First-principles data

formula; symmetry; functional; remark; alloy formation enthalpy from the C222 parent compounds In6PAs5 and In6PSb5 [meV/atom]
In6PSb2As3; C2; DFT-HSE06; doubtful: it includes the strain energy of another functional's geometry; 13.61